Formula  Space group  System  Functional  Result
LaYCu2  Amm2  -  DFT-PBEsol  D(E) averaged from about 0.2 eV below to about 0.2 eV above E_F 0.957 states/eV per atom; average Fermi velocity 2.515 10⁵ m/s; isotropic shear modulus μ (Hill approximation) 16.13 GPa; Hill-averaged Young's modulus 44.55 GPa; intraband plasma frequency ω_p (isotropic average) 3.087 eV; direction-averaged ρλ 17.82 10⁻¹⁶ Ω m²
Cu3Au-type CdPt3  -  -1.6% (001) biaxial strain  r2SCAN+SOC  D(E) averaged from about 0.2 eV below to about 0.2 eV above E_F 0.866 states/eV per atom; average Fermi velocity 3.946 10⁵ m/s; strain-induced change in total energy 5.422 meV atom⁻¹; mean biaxial stress (tension positive) -3.568 GPa